DFT results

1. gas-phase fragmentation of the IrCl(OH)⁻ anion to Ir(OH)⁻ and atomic chlorine: ωB97M-V//ωB97X-D3(BJ) (remark: not checked against measurements; a ground state's spin is unsure) ΔE of dissociation at 0 K 5.32 eV
2. SiC (P63mc, No. 186), (6,2) DSSF on (0001), polytype 4H, Zhdanov numbers along the outward normal of the Si face, biaxially stretched by 2% in-plane: LDA on r2SCAN geometries electron potential-energy step across the fault, towards the cation face -0.291 eV
3. GeCl3⁻ formation through loss of neutral OAc in DEA to gaseous GeCl3(OAc): ωB97M-V//ωB97X-D3(BJ) (remark: not checked against measurements) 0 K thermochemical threshold energy -0.08 eV
4. bare (110)-oriented tungsten surface, surface W atom (bonded to 10 W, and to Si of the adsorbate; level with the adsorbate-free surface's top heavy atom) beside reacted SiF4 (split into F3Si (on W) and F (on W)), at a coverage of 0.88/nm²: PBEsol ΔSCF on r2SCAN+rVV10 geometries (remark: its lab check passed, but had no case like this; other products may be lower) W 4f7/2 core-electron binding energy (CEBE) from E_F on a scale anchored to one measured line 30.89 eV, W 4f7/2 core-level shift with respect to the substrate line -0.50 eV
5. α-cristobalite SiO2(101) terminated by 4.9 non-geminal single silanol groups per nm², reaction O-InMe2* + O3 → O-InMe(CH2-OOOH)* (oxidant's insertion; following O-H* + InMe3 → O-InMe2* + CH4; the grafted In is bonded to one O and one OH of the surface), 1.63 nm² supercell: HSE06-D3(BJ)//r2SCAN+rVV10 (remark: not checked against measurements; an electron probably moves on adsorption; one determinant describes ozone poorly; the surface has already gained unpaired spins) activation energy with respect to the adsorbed reactant 1.01 eV, overall activation energy, largest rise from any state to a later one 1.01 eV
6. reaction Rh(hfac)* + O* → Rh(CF3C(O)CC(CF3)O)* + OH* on Rh(111), hfac: hexafluoroacetylacetonate: r2SCAN+rVV10//rev-vdW-DF2 (remark: the same calculation in rev-vdW-DF2 missed its lab check; the slab's lower magnetic state isn't used) reaction barrier referenced to the separately adsorbed reactants 1.78 eV
7. gas-phase dissociative electron attachment e⁻ + SiMe2(NEt2) → SiMe(NEt2) + CH3⁻: PBE0-D3(BJ)//ωB97X-D3(BJ) (remark: not checked against measurements) 0 K thermochemical threshold energy 2.24 eV
8. gas-phase oxidative addition Rh(C2H4)Cp + CH4 → RhH(C2H4)(CH3)Cp: PW6B95-D3(BJ)//ωB97X-D3(BJ) (remark: the same calculation in ωB97M-V missed its lab check on transition metals' reaction enthalpies) ΔH_rxn at 298 K -16.9 kJ mol⁻¹
9. GaEt3 adsorbed on Si0.5Ge0.5(100)-(2×1), with one H on each dimer atom, adsorbed as the whole molecule, 0.82 per square nanometre: r2SCAN+rVV10 (remark: one random arrangement of the alloy) slab deformation energy 0.03 eV, adsorbate deformation energy 0.06 eV, interaction energy of the strained adsorbate and surface in the distortion/interaction analysis -0.74 eV, nonlocal correlation contribution to the adsorption energy (dispersion) -0.46 eV
10. a 5-layer stack of MoS2 in AbA BcB CaC AcA BaB stacking, sites lettered from the bottom, anions in capitals: rev-vdW-DF2 (remark: not checked against measurements) lattice constant set equal to that of the freestanding monolayer 3.163 Å, interlayer binding energy per van der Waals gap 22.69 meV/Å², potential step ΔV (upper minus lower vacuum) -63.0 mV, out-of-plane polarization P_2D (positive upward) -0.558 pC/m
11. amorphous Al2O3 with 7.2 OH/nm², MoO2Cl2 adsorbed on a full inhibitor layer of hexanethiol (bound by HexSH + OH* → C6H13S* + H2O; 4.5 per nm²), surface cell area 1.11 nm²: HSE06-D3(BJ)//r2SCAN+rVV10 (remark: not checked against measurements; includes a rearrangement of the surface; one patch of a glass that a learned potential made; the slab has a lower form) molecular adsorption energy (negative if bound) -0.74 eV
12. LaRhGe3 (I4mm), r2SCAN structure: LAK G/A (ballistic) across (001) 0.397 ×10¹⁵ S/m², G/A (ballistic) across (100) 0.372 ×10¹⁵ S/m², G/A (ballistic) across (110) 0.366 ×10¹⁵ S/m², G/A (ballistic) across (101) 0.386 ×10¹⁵ S/m², G/A (ballistic) across (111) 0.375 ×10¹⁵ S/m²
13. amorphous GaZnO_x (Ga/Zn = 2/1), Ga atom (bonded to 4 O; 3.82 Å from the defect) at an O vacancy (charge 0; the missing O was bonded to 3 Ga; nearest metals Ga at 1.4 Å, Ga at 1.6 Å, Ga at 2.3 Å, Zn at 3.2 Å and Ga at 3.3 Å): LAK on r2SCAN geometries (remark: such values missed their lab check; a learned potential made the glass) ⁷¹Ga C_Q 24.0 MHz
14. monoclinic HfO2 (P21/c, No. 14), lithium interstitial (Li_i), 1E20 defects/cm3, charge +1 each, free-carrier scattering off, lattice constants a < b < c: PBEsol (partly with r2SCAN force constants) + T-matrix and Boltzmann transport (remark: the same calculation in r2SCAN missed its lab check on dopants that give free carriers; the defect's scattering is probably a little low; the host's anharmonic force constants fit less well than usual) κ_L along a at room temperature 12.0 W/mK, κ_L along b at room temperature 13.6 W/mK, lattice contribution to the thermal conductivity normal to both the a and b axes at room temperature 10.4 W/mK
15. (111) face of silicon whose topmost atoms each carry a single hydrogen atom, O atom (in C5H3F6O2; bonded to C, and to Si of the surface; accepting an H bond from O) of reacted hexafluoroacetylacetone (enol) (turned into C5H3F6O2 (with H from the slab, on Si)), at a coverage of 0.87/nm²: r2SCAN ΔSCF on r2SCAN+rVV10 geometries (remark: its lab check passed, but had no case like this; other products may be lower) BE(O 1s) relative to E_vac of the surface prior to adsorption (single-line experimental calibration) 536.98 eV
16. gas-phase ion-pair formation e⁻ + WPhF5 → WPhF4⁺ + F⁻ + e⁻: ωB97M-V//ωB97X-D3(BJ) (remark: not checked against measurements) 0 K thermochemical threshold energy 8.66 eV
17. amorphous GaZnO_x (Ga/Zn = 1/1), Zn atom (bonded to 4 O at 1.96 to 2.10 Å), non-defective cell, melt-quench realization 2: HSE06 on r2SCAN geometries (remark: such values missed their lab check; a learned potential made the glass) ⁶⁷Zn quadrupole coupling C_Q (eQV_zz/h) 16.0 MHz
18. CaPdPb (P-62m), r2SCAN structure: PBEsol G/A (ballistic) across (0001) 0.360 ×10¹⁵ S/m², G/A (ballistic) across (10-10) 0.335 ×10¹⁵ S/m², G/A (ballistic) across (11-20) 0.339 ×10¹⁵ S/m², G/A (ballistic) across (10-11) 0.387 ×10¹⁵ S/m²
19. O-site vacancy in 1:3 In:Zn amorphous oxide (cation atomic ratio), E_F = E_CBM, μ = ½E(O2): DD-PBE0 (remark: a learned potential made the glass; not checked against measurements) std. dev. over samples of the combined lowest formation energy and long-range migration barrier, charge +2 0.31 eV
20. gas-phase dissociative electron attachment e⁻ + GeH2(NCMe) → GeH(NCMe) + H⁻, NCMe: acetonitrile: B2GP-PLYP-D3(BJ)//ωB97X-D3(BJ) (remark: not checked against measurements) 0 K thermochemical threshold energy 2.35 eV
21. HF-mediated splitting of the Y–O bond in the Y(OH)2(H2O)-OSi(OH)3 cluster model of yttrium silicate in aqueous media, 1 M etchant, 3 more waters treated explicitly, bond from the metal to the incoming group forms first: PBE0-D3(BJ)/SMD//B3LYP-D4 (remark: this method missed its lab check; the metal has fewer neighbors than in many solids, so may react far more easily than its film; the metal may hold too few waters; ωB97M-V's barriers on metals are below measured ones; forms with a further bridge, which can be much lower, were left out) Δ‡G at 25 °C (greatest increase from the reactants or any preceding local minimum) 37.0 kJ mol⁻¹, base-10 logarithm of the per-bond Eyring rate in s⁻¹ at 25 °C and an etchant concentration of 1 mol L⁻¹ 6.3
22. O-covered Mo(110) (0.50 ML, threefold sites, 2×1), N atom (bonded to H and 2 C, and to Mo of the surface; donating an H bond to O) of intact adsorbed HNMe2, at a coverage of 0.89/nm²: PBEsol ΔSCF on r2SCAN+rVV10 geometries (remark: not checked against measurements) core-level N 1s binding-energy shift (relative to N bonded to H and 2 C in gaseous HNMe2, after adding the adsorbate-free surface's work function) 0.19 eV
23. β-Si3N4(0001) covered with NH2 (6.0 nm⁻²) and NH (6.0 nm⁻²), band of the scissor of NH2 bonded to Si (one mode per cell) at the reacting site after the step N-H* + SiMe3Cl → N-SiMe2Cl* + CH4, 1.5 nm² surface cell: rev-vdW-DF2 (remark: not checked against measurements; the product may have lower forms) IR intensity per cell with the field normal to the surface 17 km/mol
24. amorphous InGaZnO_x (In/Ga/Zn molar ratio 1/1/4), Zn atom (bonded to 4 O; 3.89 Å from the defect) at interstitial H (charge +1; as a hydroxyl; nearest metals Zn at 2.3 Å, Zn at 2.4 Å, Zn at 2.4 Å, In at 2.5 Å and Zn at 2.6 Å): LAK on r2SCAN geometries (remark: such values missed their lab check; a learned potential made the glass; includes a lasting rearrangement of the glass) ⁶⁷Zn quadrupole coupling C_Q (eQV_zz/h) -21.1 MHz